Within rev-vdW-DF2, HfSeI [Pmmn] is found to have a net spin moment of 0.00 μB per atom.